tetragonal ZrCoGe(100) slab in P4/nmm, #129, 5.7 Å film | MS0 | calculated band-gap energy: 0.00 eV
tetragonal NbWMo2 in P4/mmm, #123, neutral hydrogen in an interstitial position, 32-atom cell, from the pure elements | r²SCAN+SOC (remark: doubtful: it includes the strain energy of another functional's geometry) | formation energy E_f: 0.30 eV
monoclinic ordered Cd0.6Hg0.4Te in Cm, #8, neutral missing cadmium atom (site 2 of 3), 30-atom cell, from the pure elements | SOGGA (remark: doubtful: it includes the strain energy of another functional's geometry) | formation energy E_f: 2.37 eV
Sr3ZnN in Pm-3m, neutral N vacancy, 35-atom cell, from the pure elements | HSE06 (remark: doubtful: it includes the strain energy of another functional's geometry) | formation energy E_f: 0.81 eV
rhombohedral calcium iodide in R-3m, #166, free-standing 2D crystal, 1 layer | rVV10 | VBM depth below vacuum: 6.71 eV
orthorhombic Ga3NPSb(100) slab in Imm2, #44, 3.7 Å film | r2SCAN | surface energy per unit area: 0.44 J/m^2
triclinic ZnAg5Nb2S8 in P1, #1, close pair | PBEsol | energy change ΔE on forming the pair from isolated defects: 0.114 eV
monoclinic Y5Ir3 in Cc, #9, calcium dopant on an yttrium site (5-fold site), 1 in 20 | r2SCAN | substitution energy E_sub: 0.56 eV